First-principles data

crystal; symmetry; system; theory; remark; electron affinity χ [eV]
magnesium aluminum selenide Mg2Al2Se5; P-3m1, No. 164; free-standing 2D crystal, 2 layers; rVV10; -; 3.73
titanium tin platinum sulfide TiSnPtS6; Cm, No. 8; free-standing 2D crystal, 1 layer; rVV10; -; 5.42
BaMnWO6; P312; (11-20) surface, 10.2 Å film; r²SCAN; -; 4.55
CdHg2Se2Te; Cmc21; (100) surface, 6.6 Å film; HISS; -; 3.79
ZrI2 (zirconium diiodide); -; Br-on-I substitution (Br_I) (site 1 of 2) in a sheet, 1 in 24; HSE; -; 3.61
Cu2O3; Fdd2; (010) surface, 14.9 Å film; r²SCAN; -; 6.80
BiPO4; Cmcm; (100) surface, 3.5 Å film; HSE; -; 3.58
ordered Mg0.25Zn0.75O; Cmcm, No. 63; (010) surface plane, 7.8 Å film; r²SCAN; -; 4.44
Sn2Pb3SeTe4; Imm2, No. 44; (100) surface plane, 8.9 Å film; HSE; -; 3.72
magnesium yttrium telluride MgY2Te4; C2/m, No. 12; (010) surface plane, 8.5 Å film; HSE; -; 3.64
AgZnPO4 (silver zinc phosphate); I-4, No. 82; (100) surface plane, 10.2 Å film; GGA-PBEsol; -; 4.93
MgInBr3; Pnma; (001) surface, 7.6 Å film; DFT-LDA; -; 3.33
tetragonal BaO2; I4/mmm; (100) surface, 20.8 Å film; r²SCAN; -; 1.35
Ag2MgGeO4; I-4, No. 82; (100) surface plane, 10.0 Å film; r²SCAN; -; 5.24
sodium strontium arsenide NaSrAs; F-43m, No. 216; (110) surface plane, 7.6 Å film; r²SCAN; -; 2.65
yttrium silver sulfide YAgS2; P-42_1m, No. 113; (001) surface plane, 12.2 Å film; HISS; -; 3.06
rubidium gold silicide RbAu3Si; R3m, No. 160; (11-20) surface plane, 6.8 Å film; r²SCAN; -; 3.35
BaSrCdPBi; Cmc21; (100) surface, 9.2 Å film; DFT-LDA; -; 3.31
HgSe (mercury selenide); Pmmn, No. 59; (100) surface plane, 6.5 Å film; DFT-LDA; -; 4.94
cesium potassium cadmium fluoride CsK2CdF5; Immm, No. 71; (010) surface plane, 9.6 Å film; HSEsol; -; 2.74
ordered InAs0.2Sb0.8; Cm, No. 8; (010) surface plane, 4.6 Å film; HSE; -; 3.54
SrB2C2; P4/mbm, No. 127; (100) surface plane, 13.5 Å film; HSE; -; 3.86
SiC (silicon carbide); -; free-standing 2D crystal; WC; -; 2.50
copper zirconium fluoride Cu2ZrF8; I422, No. 97; (101) surface plane, 4.7 Å film; GGA-PBEsol; -; 6.57
calcium scandium hafnium arsenide Ca3Sc2HfAs6; C2/m, No. 12; (010) surface plane, 11.8 Å film; HSE; doubtful: this k-mesh is coarse for a metal; 3.38
strontium rhenium fluoride SrReF6; Fm-3m, No. 225; (110) surface plane, 9.2 Å film; r²SCAN; -; 4.18
magnesium copper indium sulfide Mg2CuInS4; I-42m, No. 121; (100) surface plane, 5.6 Å film; r²SCAN; -; 3.73
silver manganese oxide AgMnO2; C2/m, No. 12; (100) surface plane, 10.7 Å film; GGA-PBEsol; not the ground state; 4.52
scandium indium gallium nitride ScInGa2N4; C2/m, No. 12; (010) surface plane, 7.8 Å film; HSE03; -; 4.41
Pb3CdS2Se2; R-3m; (11-20) surface, 4.2 Å film; SCAN+rVV10; -; 3.16
ordered CdS0.4Se0.6; I-4m2, No. 119; (100) surface plane, 8.5 Å film; SCAN+rVV10; -; 4.28
Hg2CdSSe2; Cmc2_1, No. 36; (100) surface plane, 19.2 Å film; HISS; -; 4.86